Computed values

r2SCAN predicts that TiMoFe4 intermetallic (No. 216) has a ΔH_f of 0.01 eV atom⁻¹.
r2SCAN+rVV10 predicts that BaSn2Bi3 intermetallic (No. 59) has a ΔH_f of -0.29 eV atom⁻¹.
r2SCAN predicts that YBiO2Se (No. 11) has a ΔH_f of -2.22 eV atom⁻¹.
r2SCAN+rVV10 predicts that Sr4PCl5 (No. 71) has a ΔH_f of -2.53 eV atom⁻¹.
r2SCAN gives Zr5H8 (zirconium hydride) (No. 87) a ΔH_f of -0.58 eV atom⁻¹.
r2SCAN gives Mg4Ga5Al2 intermetallic (No. 10) a ΔH_f of -0.06 eV atom⁻¹.
r2SCAN gives YCrSe3 (yttrium chromium selenide) (No. 62) a ΔH_f of -1.46 eV atom⁻¹.
r2SCAN gives Ag5AsS5 (No. 12) a ΔH_f of -0.06 eV atom⁻¹.
r2SCAN gives TaMn4Ru intermetallic (No. 216) a ΔH_f of 0.00 eV atom⁻¹.
r2SCAN+rVV10 gives KBiSn2F8 (P2/m) a ΔH_f of -2.58 eV atom⁻¹.
r2SCAN gives YAg3F6 (yttrium silver fluoride) (No. 167) a ΔH_f of -2.38 eV atom⁻¹.
r2SCAN predicts that Pd3Bi2S2 (palladium bismuth sulfide) (No. 199) has a ΔH_f of -0.39 eV atom⁻¹.
r2SCAN gives Cr4RuPt intermetallic (No. 216) a ΔH_f of 0.12 eV atom⁻¹.
r2SCAN+rVV10 predicts that BaLaPdS3 (barium lanthanum palladium sulfide) (No. 63) has a ΔH_f of -1.88 eV atom⁻¹.
r2SCAN+rVV10 predicts that C8H10N6O2 (No. 14) has a ΔH_f of -0.08 eV atom⁻¹.
r2SCAN predicts that YPd6In intermetallic (No. 123) has a ΔH_f of -0.68 eV atom⁻¹.
r2SCAN gives Ba2LaZn intermetallic (No. 99) a ΔH_f of -0.10 eV atom⁻¹.
r2SCAN gives Fe2Ni9Zn intermetallic (No. 123) a ΔH_f of -0.13 eV atom⁻¹.
r2SCAN gives SrReO2N (No. 51) a ΔH_f of -1.91 eV atom⁻¹.
r2SCAN gives ZrFeRhAl intermetallic (No. 216) a ΔH_f of -0.62 eV atom⁻¹.
r2SCAN gives MgPt6Ga (P4/mmm) a ΔH_f of -0.54 eV atom⁻¹.
r2SCAN predicts that Ca2Ni4RhAs3 (P-4m2) has a ΔH_f of -0.61 eV atom⁻¹.
r2SCAN+U predicts that Ce2In5Cl12 (C2/m) has a ΔH_f of -1.70 eV atom⁻¹.
r2SCAN gives Sc4P3 (R-3m) a ΔH_f of -1.43 eV atom⁻¹.
r2SCAN+U+rVV10 predicts that Cs2LiMnBr5 (Cmc21) has a ΔH_f of -1.71 eV atom⁻¹.
r2SCAN+U predicts that V5Sb(PO4)6 (No. 1) has a ΔH_f of -2.41 eV atom⁻¹.
r2SCAN gives Ba5Ca2Ta3O15 (barium calcium tantalum oxide) (No. 87) a ΔH_f of -3.22 eV atom⁻¹.
r2SCAN predicts that Ta (No. 194) has a ΔH_f of 0.09 eV atom⁻¹.
r2SCAN gives TlSc5S8 (thallium scandium sulfide) (No. 12) a ΔH_f of -2.01 eV atom⁻¹.
r2SCAN gives TlPF6 (R-3) a ΔH_f of -2.71 eV atom⁻¹.
r2SCAN gives V5W4Pd (P4/mmm) a ΔH_f of -0.08 eV atom⁻¹.
r2SCAN+rVV10 gives SrRhSb (P21/c) a ΔH_f of -0.86 eV atom⁻¹.